With LDA (VWN), we obtain for rock-salt indium monophosphide a calculated E_g of 0.00 eV. Measurements on InP (F-43m) find a band gap of 1.35 eV (300 K).